compound; symmetry; case; method; remark; result
Pt1 Si1; Pnma, orthorhombic; suspended (010)-oriented film, 0.72 nm in thickness,, 4 atomic layers; PBEsol on rescaled r2SCAN geometries; -; electronic density of states at the Fermi energy, N(E_F) 0.419 states/(eV atom)
coincidence interface of Cu(111) with O-terminated α-quartz SiO2(0001); -; matched at 4:1 surface cells, rotated by 0°, SiO2 strained by 2.8% and 2.8%; DFT-r2SCAN; "this method missed its lab check; an idealized interface; the bare oxygen-rich face may have a lower form; the clean interface may be only metastable"; "adhesion work 3.77 J/m^2; work of separation, with each side retaining its own interfacial atoms 4.25 J/m^2"
amorphous In-Ga-Zn oxide (In:Ga:Zn = 2:2:1); -; "O atom (bonded to 3 In; 3.83 Å from the defect) at interstitial H (charge -1; as H on metal; nearest metals In at 1.9 Å, In at 2.0 Å, Ga at 2.6 Å, Ga at 3.1 Å and In at 3.1 Å)"; HSE06 on r2SCAN geometries; "such values missed their lab check; a learned potential made the glass; usually not the lowest form at this charge"; ¹⁷O C_Q 3.63 MHz
Hf0.5Zr0.5O2 (polar orthorhombic, No. 29) doped with Al and Ta on 6.25% and 6.25% of the cation sites respectively; -; stress-free, one quasi-random Hf14Zr14Al2Ta2O64 cell, lowest unconstrained path found for polarization reversal in 32 formula units; HSE06 on r2SCAN+rVV10 geometries; -; calculated VBM–CBM gap (at the transition state) 5.52 eV
low-density non-crystalline InGaZnO4 (mass density 4.75 g/cm³); -; "In atom (bonded to 4 O; to 5 O without the defect; 3.41 Å from the defect) at an O vacancy holding two H (charge +2; as one H on metal and a hydroxyl; the missing O was bonded to 2 In, 1 Ga and 1 Zn; nearest metals Zn at 2.0 Å, Ga at 2.1 Å, In at 2.6 Å, In at 2.7 Å and Ga at 3.3 Å)"; HSE06 on r2SCAN geometries; "such values missed their lab check, which had only other elements; a learned potential made the glass"; ¹¹⁵In quadrupolar coupling constant C_Q -253 MHz
reaction of HF with Ge(SiH3)4 in water to give GeF(SiH3)3 and SiH4; -; undissociated molecules at 1 mol/L in pure water, no explicit solvent; ωB97M-V/SMD//B3LYP-D4; "checked against only a few measurements; the continuum hydrates HF too weakly"; "ΔG at 25 °C -15.7 kJ/mol; electronic reaction energy -3.6 kJ/mol"
clean copper (111) surface; -; ordered monolayer of the phosphonic acid C6H7O3P (R-PO(OH)2 → RPO3* + H2, R = phenyl); optB88-vdW on rev-vdW-DF2 geometries; "not checked against measurements; a small difference, which magnifies errors; at one density or more, includes a rearrangement of the surface; at one density or more, without spin, though the layer may be magnetic"; differential reaction energy per molecule from 4.55 to 5.21 molecules/nm² (negative = favorable) 5.4 eV
LaErO3 (perovskite); -; stress-free, space group Pnma, pseudocubic axes a ≤ b ≤ c; DFT-PBEsol; -; "cell length a 4.178 Å; cell parameter along the b axis 4.178 Å; unit cell parameter c 4.194 Å; cell volume per formula unit 73.18 Å³"
Ruddlesden–Popper Ba3Zr2O7; -; -; DD-PBE0 on r2SCAN+rVV10 geometries; functionals give different space groups; calculated VBM–CBM gap 5.13 eV
Al-doped rutile TiO2 with 2 Al replacing Ti and 1 O vacancy per 8 formula units; -; lowest arrangement found, (110) film strained 50% of the way to the lattice of RuO2, space group Cm, the ideal rutile cell's axes a ≤ b; DFT (LDA); "not checked against measurements; undoped rutile TiO2 comes out much too soft; includes local shifts around the defects"; "average polar displacement of Ti along a 0.034 Å; mean polar displacement Δ_Ti along b 0.034 Å; mean Ti polar displacement along the c axis 0.057 Å; ionic contribution to the polarization based on formal charges 12.9 μC/cm2"
Si3Ge (P-4m2) with P on 3.12% of the Ge sites (3.8×10²⁰ cm⁻³); -; ordered alloy, periodic array of neutral dopants, at the undoped r2SCAN lattice, no spin-orbit coupling; DFT-r2SCAN; not checked against measurements; "energy of the conduction valley at 0.33 of the way from Γ to Z relative to the band edge (undoped host) 0.189 eV; change on doping in the energy of the conduction valley at 0.33 of the way from Γ to Z relative to the band edge 0.021 eV"
Sc–O bond cleavage in Sc(OH)F(H2O)-OSc(OH)2(H2O) (a cluster model of Sc2O3) by HF together with H3O⁺ in aqueous solution; -; 3 further explicit waters, etchant at 1 mol/L, its parts already together, a path on which the metal first binds the new group; ωB97M-V/SMD//B3LYP-D4; "this method missed its lab check; the change with temperature is unreliable; the metal has fewer neighbors than in many solids, so may react far more easily than its film; the metal may hold too few waters; ωB97M-V's barriers on metals are below measured ones; forms with a further bridge, which can be much lower, were left out"; "activation free energy at 80 °C (largest rise from the reactants or any earlier minimum) 52.9 kJ/mol; per-bond log10 TST rate (rate in s⁻¹) for 1 M preassociated etchant at T = 80 °C 5.0"
an adlayer of CO on Al-terminated Al3Ta(110); -; 1.4 nm² cell; r2SCAN+rVV10//rev-vdW-DF2; "not checked against measurements; at best metastable in rev-vdW-DF2"; mean adsorption energy (per adsorbate, negative for favorable adsorption) at a surface density of 13.6 nm⁻² -0.66 eV
beta-Si3N4; P63/m, hexagonal; Pt(Si), net spin 0 μB at charge 0 and 1 μB at charge -1; r2SCAN + one-dimensional multiphonon theory with HSE06 coupling; "a lower electronic state was found; other routes probably dominate; depends on where the coupling is taken; such values missed their lab check badly, and real capture can be far faster"; σ_p(T = 300 K) for direct multiphonon capture of a hole at a defect of charge -1 3.3e-15 cm²
B1 P1; F-43m, cubic; Si_B at the (111) CTB, a rotation twin, charge +1, relative to its site in the bulk on the polar fault's lower-energy side; r2SCAN (VASP); "not checked against measurements; uncertain by about 0.005 eV from the potential step across the fault"; "site energy at 1.0 Å from the fault center toward the anion face (hexagonal stacking) -0.050 eV; E_site at d = 1.6 Å from the fault center (cation-face side, cubic layer) 0.003 eV; site energy at 3.6 Å from the fault center toward the anion face (cubic stacking) -0.004 eV; E_site at d = 4.3 Å from the fault center (cation-face side, cubic layer) 0.045 eV; E_site at d = 6.9 Å from the fault center (cation-face side, cubic layer) 0.045 eV"
reaction MoCl2Br3(g) + e⁻ → MoClBr3⁻(g) + Cl(g); -; -; ωB97M-V//ωB97X-D3(BJ); not checked against measurements; thermochemical onset at 0 K -1.37 eV
gaseous AlH2(dmap); -; 10 Pa in 100 Pa of N2, dmap: 1-dimethylamino-2-propoxide; unimolecular rate theory on CCSD(T)//PBE0-D3(BJ); the same calculation in ωB97M-V missed its lab check on main-group rates; "log10 of the total unimolecular decomposition rate constant in s⁻¹ at 100 °C, one-step channels -20.0; log10 of the total unimolecular decomposition rate constant in s⁻¹ at 200 °C, one-step channels -13.0; log10 of the total unimolecular decomposition rate constant in s⁻¹ at 300 °C, one-step channels -8.4; log10 of the total unimolecular decomposition rate constant in s⁻¹ at 400 °C, one-step channels -5.1; decomposition temperature at a total one-step unimolecular rate of 0.01 s⁻¹ 510 °C"
aqueous HF + HCl etch step that breaks the Si-O bond of the SiO2 model cluster Si(OSiH3)(OH)2-OSiH3; -; 3 further explicit waters, etchant at 1 mol/L, its parts already together, associative path; ωB97M-V/SMD//B3LYP-D4; this method missed its lab check; "activation free energy at 25 °C (largest rise from the reactants or any earlier minimum) 58.9 kJ/mol; per-bond log10 TST rate (rate in s⁻¹) for 1 M preassociated etchant at T = 25 °C 2.5"
GeO2 (amorphous); -; reaction Ge-O + HF → Ge-F + H-O of one molecule with one Ge-O bond, at one 1.76 Å bond picked as typical, with the attacked Ge bonded to O at 1.75, O at 1.76, O at 1.77 and O at 1.77 Å, and the leaving O to 2 Ge at an angle of 126° to the bond; r2SCAN+rVV10; "this method missed its lab check on reaction energies; a learned potential made the glass; the attacked bond doesn't fully break"; "change in Gibbs free energy on reaction at 1 bar per gaseous species and 25 °C 0.28 eV; change in Gibbs free energy on reaction at 1 bar per gaseous species and 400 °C 0.85 eV; change in Gibbs free energy on reaction at 1 bar per gaseous species and 900 °C 1.58 eV"
aqueous cleavage of the Si-O bond of SiF2-O in the ring SiF2O(SiH2O) (a cluster model of strained SiO2) by water; -; 3 further explicit waters, in pure water, associative path; PBE0-D3(BJ)/SMD//B3LYP-D4; "this method missed its lab check; the change with temperature is unreliable; rough, as its top isn't a saddle"; "log10 of the Eyring rate constant per bond (s⁻¹) in pure water at 80 °C 8.2; log10 of the Eyring rate constant per bond (s⁻¹) in pure water at 160 °C 7.9"
clean m-HfO2(-111); -; "F atom (in C4F5; bonded to C; F-C 1.38 Å; one of 2 alike) of reacted hexafluorobutadiene (split into C4F5 (on Hf and O) and F (on Hf)), coverage 0.76 per nm²"; HSE06 ΔSCF on r2SCAN+rVV10 geometries; "its lab check passed, but had no case like this; other products may be lower"; binding energy E_b of the fluorine 1s level with respect to the vacuum level of the surface without adsorbates (calibrated to one measured line) 692.06 eV
the gas-phase dissociation Sn(OH)(OiPr)⁺ → Sn(OH)⁺ + OiPr; -; -; ωB97M-V//ωB97X-D3(BJ); not checked against measurements; 0 K dissociation energy 1.47 eV
amorphous phase of In-Ga-Zn-O with 4:2:3 cation stoichiometry; -; "Zn atom (neighbours O at 1.89, 1.97, 2.04 and 2.11 Å; nearest metal Ga at 2.84 Å), defect-free, quenched sample 5"; HSE06 ΔSCF on r2SCAN geometries; "not checked against measurements; a learned potential made the glass"; Zn 2p BE shift vs. mean Zn BE of the defect-free film 0.75 eV
As substituting for Si at the coincidence interface of C54 TiSi2(001) with Si-terminated 3C-SiC(111); -; substituting on the most open Si site, one solute atom per 0.59 nm², matched at 3:7 surface cells, rotated by 10.7°, SiC strained by 1.6% and 1%, with a the shortest axis and c the longest; DFT-r2SCAN; "not checked against measurements; an idealized interface, with no sites tried inside the SiC"; bulk-to-segregation-site energy difference for the solute, substitutional in bulk TiSi2 as reference (negative = exothermic segregation) 0.32 eV